First-principles data

## Sc2Cu2Al (space group P4/mbm, No. 127)
r2SCAN results
modulus of rigidity: 42.7 GPa
elastic modulus: 112 GPa
Poisson ratio (ν): 0.31
calculated density: 4.78 g cm⁻³
modulus of hydrostatic compression: 98.1 GPa
elastic anisotropy index Aᵁ: 1.3

## KTlSiS3 (space group C2/m, No. 12)
r2SCAN+rVV10 results
VB1–VB2 splitting: 0.22 eV